Simulation summary

compound & space group & system & functional & remark & result \\
\hline
Fe2PtNi2 & I4mm & - & DFT (PBEsol) & - & maximum spin magnetic moment on a single atom 2.669 μB \\
TaSb2VO10 & Amm2 & - & DFT (PBEsol) & - & lattice parameter a 6.936 Å; unit-cell parameter b 6.894 Å; c lattice constant 9.314 Å; crystal density 4.739 g/cc; average nearest-neighbor distance ⟨d$_{NN}$⟩ 1.840 Å; minimum distance from Sb to its nearest neighbors 1.886 Å \\
TiSi$_{2}$O$_{6}$ & C222 & biaxially strained by +1% in the (001) plane & rigid-ion Morse (force field) & - & strain energy 1.132 meV/atom; average in-plane stress (tensile positive) 1.167 GPa \\
Ta$_{4}$WN$_{5}$ & P$\bar{6}$m2 & - & DFT (PBEsol) & - & volume 10.5 A^3/atom \\
AlBN$_{2}$ & P$\bar{6}$m2 & - & DFT (PBE) & - & calculated minimum direct energy gap 2.285 eV \\
ordered Mo$_{0.25}$W$_{0.75}$S$_{2}$ & Imm2 & - & r2SCAN+rVV10 & doubtful & effective mass of electrons 0.58 m0 \\
MnFe7 & P2/m & +1% biaxial strain in the (001) plane & MEAM (force field) & - & strain energy 2.276 meV/atom; average in-plane stress (tensile positive) 3.057 GPa \\
FeCoMnNi & Pmmm & - & DFT (PBEsol) & without LO-TO splitting & highest Γ-point phonon frequency 307 cm^-1 \\
AuAlTe$_{2}$ & I4/mcm & - & DFT (PBE) & - & density of electronic states g(E) within roughly 0.4 eV on either side of the Fermi level 0.463 states/eV per atom \\
Sc$_{2}$Cd$_{3}$SnO$_{8}$ & Cm & under uniaxial strain of +3% in the [001] direction, other dimensions fixed & r2SCAN meta-GGA & - & average nearest-neighbor distance ⟨d$_{NN}$⟩ 2.101 Å; minimum distance from O to its nearest neighbors 1.993 Å; maximum first-shell bond length around oxygen 2.379 Å \\
hexagonal MoTiLi2O4 & P-6m2 & - & DFT (PBEsol) & - & volume 8.9 A^3/atom \\
TaNbN2 & Pmm2 & Pmm2 order with 33% unlike pairs & r2SCAN meta-GGA & - & density of electronic states g(E) within roughly 0.4 eV on either side of the Fermi level 0.064 states/eV per atom \\
MoZn$_{3}$ & Pm$\bar{3}$m & - & DFT (PBEsol) & - & volume 13.8 A^3/atom \\
CoRu$_{3}$ & P$\bar{6}$m2 & - & DFT (PBE) & doubtful & volume 13.1 A^3/atom \\
Cd$_{6}$SeTe$_{5}$ & Cm & - & Stillinger-Weber (force field) & - & lowest zone-centre optic mode frequency (negative when imaginary) 55.91 cm^-1 \\
pyrite-type magnesium ditelluride & - & biaxially strained by +1.5% in the (111) plane & DFT-LDA & - & strain energy 3.218 meV/atom; average in-plane stress (tensile positive) 1.191 GPa \\